crystal; space group; theory; remark; result
LuYO2(O2); Cm; r2SCAN; signs depend on the cell's orientation; "piezoelectric stress coefficient (e11) -0.17 C/m²; piezoelectric stress coefficient (e12) 0.10 C/m²; piezoelectric stress coefficient (e13) -0.02 C/m²; piezoelectric stress coefficient (e15) -0.07 C/m²; piezoelectric stress coefficient (e24) 0.04 C/m²; piezoelectric stress coefficient (e26) 0.06 C/m²"
Ba4SbPO; I4mm; r2SCAN+rVV10 and r2SCAN; signs depend on the cell's orientation; "piezoelectric stress coefficient (e15) -0.01 C/m²; piezoelectric stress coefficient (e31) -0.06 C/m²; piezoelectric stress coefficient (e33) 0.31 C/m²"
Hf2(PO4)2(SO4); Cc; r2SCAN; signs depend on the cell's orientation; "piezoelectric stress coefficient (e11) 0.13 C/m²; piezoelectric stress coefficient (e12) 0.05 C/m²; piezoelectric stress coefficient (e13) 0.04 C/m²; piezoelectric stress coefficient (e15) -0.04 C/m²; piezoelectric stress coefficient (e24) 0.07 C/m²; piezoelectric stress coefficient (e26) 0.03 C/m²"
Sr2SiSe4; Ama2; r2SCAN+rVV10 and r2SCAN; signs depend on the cell's orientation; "piezoelectric stress coefficient (e15) -0.57 C/m²; piezoelectric stress coefficient (e24) 0.20 C/m²; piezoelectric stress coefficient (e31) -0.38 C/m²; piezoelectric stress coefficient (e32) 0.06 C/m²; piezoelectric stress coefficient (e33) 0.38 C/m²"
ordered CdTe0.5S0.5; P3m1; r2SCAN+rVV10 and r2SCAN; signs depend on the cell's orientation; "piezoelectric stress coefficient (e15) 0.12 C/m²; piezoelectric stress coefficient (e22) -0.12 C/m²; piezoelectric stress coefficient (e31) 0.10 C/m²; piezoelectric stress coefficient (e33) -0.38 C/m²"
Cd(OH)Cl (cadmium hydroxide chloride); P6_3mc; r2SCAN+rVV10 and r2SCAN; signs depend on the cell's orientation; "piezoelectric stress coefficient (e15) -0.21 C/m²; piezoelectric stress coefficient (e31) 0.08 C/m²; piezoelectric stress coefficient (e33) -0.95 C/m²"
Ag2ZnSnTeS3; Cm; r2SCAN+rVV10 and r2SCAN; signs depend on the cell's orientation; "piezoelectric stress coefficient (e31) 0.14 C/m²; piezoelectric stress coefficient (e32) -0.19 C/m²; piezoelectric stress coefficient (e33) -0.10 C/m²; piezoelectric stress coefficient (e35) 0.02 C/m²"
In4SiS4; Cc; r2SCAN+rVV10 and r2SCAN; signs depend on the cell's orientation; "piezoelectric stress coefficient (e31) -0.45 C/m²; piezoelectric stress coefficient (e32) -0.15 C/m²; piezoelectric stress coefficient (e33) 0.11 C/m²; piezoelectric stress coefficient (e35) 0.13 C/m²"